Computed values

Calculations on hydrogen abstraction from NH₃* by acac*, yielding NH₂* and Hacac*, on Ru(0001) (Hacac: acetylacetone (enol), acac: acetylacetonate) with harmonic transition-state theory on RPBE//rev-vdW-DF2 (remark: a lower minimum lies just before the saddle) yield a log10 of the forward rate constant in s⁻¹ (200 °C, per site at unit coverages) of 0.6, a log10 of the forward rate constant in s⁻¹ (300 °C, per site at unit coverages) of 2.6 and a log10 of the forward rate constant in s⁻¹ (400 °C, per site at unit coverages) of 4.0.

Calculations on the reaction Pt(CH2CHCH2)(CH2CHCH)* → Pt(CH2CHCH2)* + CH2CHCH* on Si-terminated PtSi(011) (axes b < a < c) with harmonic transition-state theory on r²SCAN+rVV10//rev-vdW-DF2 (remark: the same calculation in rev-vdW-DF2 missed its lab check on barriers; the barrier may be far too high, as the path may not begin at the reactant's lowest pose; DFT didn't follow the whole path) yield a log10 of the forward rate constant in s⁻¹ (200 °C) of 3.2, a log10 of the forward rate constant in s⁻¹ (300 °C) of 4.9, a log10 of the forward rate constant in s⁻¹ (400 °C) of 6.1 and a log10 of the backward rate constant in s⁻¹ (300 °C, per site at unit coverages) of 1.3.

With harmonic transition-state theory on r²SCAN+rVV10//rev-vdW-DF2, we obtain for the decomposition of surface-bound CH₃C(CH₂)NH₂ to surface-bound CH₃C(CH)NH₂ and hydrogen adatom on Rh(111) (remark: the same calculation in rev-vdW-DF2 missed its lab check on barriers; the slab's lower magnetic state isn't used) a log10 of the forward rate constant in s⁻¹ (200 °C) of 10.7, a log10 of the forward rate constant in s⁻¹ (300 °C) of 11.1, a log10 of the forward rate constant in s⁻¹ (400 °C) of 11.4, a log10 of the backward rate constant in s⁻¹ (300 °C, per site at unit coverages) of 7.3 and a log10 of the reaction probability per collision from the gas (300 °C) of 0.0.

With harmonic transition-state theory on r²SCAN+rVV10//rev-vdW-DF2, we obtain for the reaction Ir(acac)(CO)2* → Ir(CH3C(O)CC(CH3)O)(CO)2* + H* on Ir(211) (acac: acetylacetonate) (remark: the same calculation in rev-vdW-DF2 missed its lab check on barriers) a log10 of the forward rate constant in s⁻¹ (200 °C) of 3.5, a log10 of the forward rate constant in s⁻¹ (300 °C) of 5.3, a log10 of the forward rate constant in s⁻¹ (400 °C) of 6.6, a log10 of the backward rate constant in s⁻¹ (300 °C, per site at unit coverages) of 0.2 and a log10 of the reaction probability per collision from the gas (300 °C) of 0.0.